DFT results

InSbSeTe2 [R3m, No. 160] was studied in vdW-DF-C09 (remark: doubtful: the gap is so narrow that the bands may be crossed or inverted), where its computed minimum vertical band gap equals 0.161 eV.